{"compound": "V2ReMn", "space_group": "Fm-3m", "method": "DFT-r2SCAN", "density [g/cm³]": 10.56, "energy above competing phases [meV/atom]": 21, "cohesive energy [eV/atom]": 5.34, "states at Fermi level [per eV per atom]": 0.53}
{"compound": "Pa5Se4S", "space_group": "R-3m, no. 166", "method": "DFT-r2SCAN", "density [g/cm³]": 10.56, "energy above competing phases [meV/atom]": 3, "cohesive energy [eV/atom]": 5.93, "states at Fermi level [per eV per atom]": 1.15}
{"compound": "CoBTe3", "space_group": "C2/m, no. 12", "method": "r2SCAN+rVV10", "density [g/cm³]": 6.80, "energy above competing phases [meV/atom]": 81, "cohesive energy [eV/atom]": 3.80, "states at Fermi level [per eV per atom]": 0.33}
{"compound": "Zr4As4F7", "space_group": "C2/m, no. 12", "system": "without spin polarization", "method": "r2SCAN+rVV10", "density [g/cm³]": 5.62, "cohesive energy [eV/atom]": 5.53, "states at Fermi level [per eV per atom]": 0.068}